Computed values

Calculations on tetragonal MgAg₂SiSe₄ (I4̄2m, #121) with DFT-PBEsol yield a CBM effective mass of 0.11 m0.
With DFT (r2SCAN), we obtain for hexagonal CsSrCO₃F (P6̄m2, #187) (-1% biaxial strain in the (11-20) plane) a CBM effective mass of 0.53 m0.